Simulation summary

Q: What does HSE06-D3//r2SCAN+rVV10 give for Cl2/a-SiO2 (dried surface, strained exposed Si, 1.4 free OH nm⁻²) (coverage 0.69 per nm², intact) (remark: the same calculation in r2SCAN+rVV10 missed its lab check; one small patch, and a learned potential made the glass; the surface is metastable, as it has a lower form)?
A: The ΔE_ads (negative means binding) is -0.39 eV.

Q: What does r2SCAN+rVV10 give for O adatom on a bare RuAl(110) slab (coverage 1.00 per nm²) (remark: this method missed its lab check)?
A: The ΔE_ads (negative means binding) is -6.14 eV and the adsorption energy with respect to 1/2 O2(g) is -3.31 eV.

Task: estimate the RPBE-D3//r2SCAN+rVV10 result for pyridine adsorbed on Si(111), with one Cl on each top Si atom (coverage 0.87 per nm², intact) (remark: not checked against measurements).
Answer: ΔE_ads (negative means binding) -0.28 eV

Task: estimate the r2SCAN+rVV10//rev-vdW-DF2 result for atomic Cl adsorbed on Al/Ni-terminated NiAl(110) precovered with 8.5 Cl per nm² (0.94 nm² cell) (remark: the same calculation in rev-vdW-DF2 missed its lab check on clean surfaces).
Answer: binding energy to the surface (negative if bound) -2.47 eV and change in adsorption energy relative to the clean surface (positive = weaker binding) 0.98 eV

Q: What does RPBE-D3//r2SCAN+rVV10 give for the TaCl5/α-Al2O3(0001) adsorption system, fluorinated surface with 15.3 bridging fluorine atoms/nm² (coverage 0.73 per nm², intact) (remark: not checked against measurements)?
A: The ΔE_ads (negative means binding) is -0.39 eV.

Task: estimate the vdW-DF2 result for MgCp2 adsorbed on bare Mo(110) (coverage 0.89 per nm², intact) (remark: the same calculation in r2SCAN+rVV10 missed its lab check; partly dissociated, with a bond stretched by over 18%).
Answer: ΔE_ads (negative means binding) -1.02 eV

Task: estimate the HSE06-D3//r2SCAN+rVV10 result for NiCp2 adsorbed on fluorinated monoclinic HfO2(-111), with 18.3 F per nm² (coverage 0.76 per nm², intact) (remark: not checked against measurements; the surface is metastable, as it has a lower form; a bond of the surface opens).
Answer: ΔE_ads (negative means binding) -0.75 eV

Task: estimate the RPBE-D3//r2SCAN+rVV10 result for NH3 adsorbed at the fluorinated (-111) face of monoclinic ZrO2, 18.0 F per square nanometre (coverage 0.75 per nm², intact) (remark: not checked against measurements; the surface is metastable, as it has a lower form; a bond of the surface opens).
Answer: ΔE_ads (negative means binding) -1.07 eV